Q: What does r²SCAN give for the point defect V(Rh)^{0} in IrRhSrGe2 (space group No. 119) (periodic cell with 25 atoms)?
A: The mean outward shift of the defect site's first shell of neighbours is -0.228 Å and the largest shift of a host atom is 0.251 Å.

Q: What does HSE06 give for Al3ZnTi2 (space group No. 194) (remark: doubtful: it includes the strain energy of another functional's geometry)?
A: The formation energy is -0.4 eV/atom.

Q: What does r²SCAN give for the point defect O(i)^{0} in TiNaKF6 (space group No. 149) (periodic cell with 27 atoms)?
A: The largest shift of a host atom is 1.117 Å.

Q: What does HSE06 give for the point defect V(Zr)^{0} (site 3 of 4) in In2Zr9Sc (space group No. 123) (relative to the pure elements, supercell of 24 atoms) (remark: doubtful: it includes the strain energy of another functional's geometry)?
A: The formation energy is 1.8 eV.

Task: estimate the r²SCAN result for ordered Cd0.2Hg0.8Se0.4Te0.6 (space group No. 119).
Answer: volume 33 Å³/atom

Task: estimate the rVV10 result for NbCrBa2O6 (space group No. 225) (remark: not the ground state).
Answer: largest spin moment on one atom 2.650 μB

Task: estimate the HISS result for a (010)-oriented HfY2MgO6 surface (space group No. 14) (thickness t = 5.7 Å).
Answer: electron affinity 1.9 eV

Q: What does PBEsol give for Ni5PtCoFe5 (space group No. 8)?
A: The density is 10.22 g/cm³, the mean distance to the nearest neighbour is 2.447 Å, the lattice constant a is 10.69 Å, the lattice constant b is 3.583 Å, the lattice constant c is 7.849 Å and the β of the conventional cell is 116.6 °.

Task: estimate the PBEsol+DMFT result for B substituting for N in Ti3InN (space group R-3m) (1 in 7).
Answer: largest lasting moment of a d shell in the paramagnet 0.273 μB and largest instantaneous moment of a d shell 1.620 μB

Q: What does SCAN+rVV10 give for Sn substituting for S in GeS2 (space group P42/nmc) (1 in 16)?
A: The substitution energy is 1.3 eV.

Q: What does r²SCAN give for Al3MnY3SiGe (space group No. 174) (remark: doubtful)?
A: The formation energy is -0.7 eV/atom.

Task: estimate the r²SCAN result for the point defect Al(As)^{0} (site 5 of 7) in Al2Ga4InAs7 (space group No. 160) (periodic cell with 42 atoms) (remark: doubtful: the moment doesn't fit the electron count, so bands are partly filled on this k-mesh).
Answer: net spin moment of the cell 1 μB and largest spin moment on one atom 0.125 μB

Q: What does r²SCAN+rVV10 give for VNbSnS6 (space group No. 156)?
A: The density of states within about 0.4 eV of the Fermi level is 0.411 states/eV per atom, the spin polarisation near the Fermi level is 52.52 % and the largest spin moment on one atom is 1.302 μB.

Task: estimate the MS1 result for Ru9Zr2HfC3 (space group No. 164) (remark: doubtful: it includes the strain energy of another functional's geometry).
Answer: energy of mixing from HfRu3C and ZrRu3C in the Pm-3m structure 0.260 meV/atom

Q: What does r²SCAN give for the point defect H(i)^{0} in ordered Ba2SeI0.5Br0.5 (space group No. 10) (periodic cell with 32 atoms)?
A: The largest shift of a host atom is 0.294 Å.

Task: estimate the LDA result for the point defect Cd(Ir) in IrNaK2H6 (space group No. 225) (1 out of 4).
Answer: theoretical widest gap near the Fermi level 1.664 eV and theoretical gap between filled and empty levels 0.000 eV

Task: estimate the PET-OMat-S (machine-learned potential) result for Ni6Pt5V (space group No. 71).
Answer: lowest optical phonon at the zone centre (negative if imaginary) 88.90 cm⁻¹

Task: estimate the AM05 result for GaCoRhNb (space group No. 119) (remark: doubtful: it includes the strain energy of another functional's geometry).
Answer: formation energy -0.5 eV/atom

Task: estimate the PBEsol result for Au substituting for Ru in NbRu2Cu (space group P4/mmm) (1 in 16).
Answer: substitution energy -0.3 eV

Q: What does AM05 give for a (010)-oriented ZnLiNaSe2 surface (space group No. 12) (thickness t = 8.1 Å)?
A: The electron affinity is 2.7 eV.

Q: What does HSE06+D3 give for a sheet of Sc2Se3 (space group R-3m) (1 layer)?
A: The theoretical smallest direct gap is 3.017 eV.
When bulk Sc2Se3 (Fddd) is measured, the band gap is 2.13 eV.

Task: estimate the AM05 result for a (100)-oriented LaMgNO surface (space group No. 29) (thickness t = 14.2 Å).
Answer: ionization energy 3.1 eV

Task: estimate the DD-PBE0 result for the point defect V(Rb)^{0} in RhNaRb2Br6 (space group No. 164) (periodic cell with 30 atoms).
Answer: net spin moment of the cell 1 μB and largest spin moment on one atom 0.281 μB

Task: estimate the r²SCAN result for BiGaPt2Zr2 (space group No. 122).
Answer: hole mass (harmonic mean over directions) 0.452 m_e

Task: estimate the SevenNet-0 (machine-learned potential) result for the point defect Si(As) in Sc4AsS2 (space group No. 11) (1 out of 4).
Answer: substitution energy 0.2 eV

Q: What does EAM (force field) give for a (11-20)-oriented Cu2AgCo3 surface (space group No. 156) (thickness t = 3.8 Å)?
A: The surface energy is 1.7 J/m2.

Q: What does PBEsol give for Ir2YO6 (space group No. 162) (remark: not the ground state)?
A: The density of states within about 0.2 eV of the Fermi level is 0.512 states/eV per atom, the spin polarisation near the Fermi level is 7.73 %, the shear modulus (Hill average) is 49.78 GPa, the Young's modulus (Hill average) is 135.5 GPa, the elastic constant C11 is 250.2 GPa and the elastic constant C12 is 170.8 GPa.

Q: What does r²SCAN give for CrLaS3 (space group No. 62)?
A: The volume is 20 Å³/atom.

Task: estimate the PET-OMAD-S (machine-learned potential) result for LaTaSi3 (space group P63/mmc).
Answer: elastic constant C44 59.11 GPa, Poisson's ratio (Hill average) 0.264, longitudinal speed of sound in a polycrystal 5.503 km/s, transverse speed of sound in a polycrystal 3.117 km/s and elastic Debye temperature 388.3 K

Task: estimate the PBEsol result for the point defect Mg(Ge) in Hf3Ge2 (space group No. 127) (1 out of 12).
Answer: density of states within about 0.4 eV of the Fermi level 0.690 states/eV per atom

Task: estimate the HSE12s result for the point defect N(C) in RhTi2C (space group No. 166) (1 out of 7).
Answer: density of states within about 0.4 eV of the Fermi level 0.445 states/eV per atom

Q: What does PET-OMat-S (machine-learned potential) give for Al5Ni2Ti (space group No. 139)?
A: The shear modulus (Hill average) is 84.05 GPa, the Young's modulus (Hill average) is 205.7 GPa, the elastic constant C11 is 239.4 GPa, the elastic constant C12 is 57.13 GPa, the elastic constant C13 is 76.74 GPa and the elastic constant C33 is 216.1 GPa.